PtPd5Ag4 (space group P4/mmm, #123), (110)-oriented surface, 5.9 Å slab | DFT-HSE06 (remark: doubtful: it includes the strain energy of another functional's geometry) | surface formation energy 1.25 J m⁻²
Ba4NiSbO8 (space group Cmmm, #65), neutral barium self-interstitial, periodic cell with 28 atoms | DFT-PBEsol | net magnetic moment of the simulation cell (spin only) 4 Bohr magnetons | largest local magnetic moment (spin contribution) 1.498 Bohr magnetons
Ti3Pd4 (space group R-3, #148), neutral titanium monovacancy, 28-atom supercell, Pd-rich conditions | DFT-r2SCAN | defect formation enthalpy ΔHf 0.23 eV
ordered Hf0.75Ti0.25S (space group Fmm2, #42) | DFT-PBEsol | computed band-gap energy 0.00 eV